| crystal | space group | functional | shear modulus of elasticity [GPa] | tensile modulus [GPa] |
|---|---|---|---|---|
| Hf₉Mg₅N₁₄ | C2/m | r²SCAN | 168 | 404 |
| V₂Mg₄O₉ | P3̄c1 | r²SCAN | 71 | 188 |
| ordered Hf₂.₅Zr₀.₅N₂ | C2/m | r²SCAN | 109 | 279 |
| Be₃Co₅GeSi | R3m | r²SCAN | 145 | 360 |